Compound; Space group; Case; Theory; Result
Rh2PtIn; P4/mmm; neutral Pt-on-Rh antisite, 32-atom cell; r2SCAN+SOC; density of states within about 0.4 eV of the Fermi level 0.839 states/eV per atom
PtAgCuAl9; P4mm; Pb substituting for Al (site 9 of 9), 1 in 36; r²SCAN; "lattice constant a 2.830 Å; lattice constant c 23.50 Å; mean distance from the doped site to its 12 nearest neighbours 2.949 Å; change in volume per atom 1.960 %"
Ta₃WMo₂; -; (100) slab, approximately 9 Å thick, indexed in the ordered unit cell, with Nb on the outermost Mo sites; HSE; calculated band gap 0.0 eV
InAlAsSb; P3m1; neutral As-on-Sb antisite (next to 4 In), 32-atom cell; LDA; calculated gap between filled and empty levels 0.000 eV